compound & space group & theory & isotropic Eliashberg T$_c$ (r2SCAN) [K] \\
\hline
Ba$_6$PdAu$_2$ & Pnnm & isotropic Eliashberg theory in r2SCAN & 0.0 \\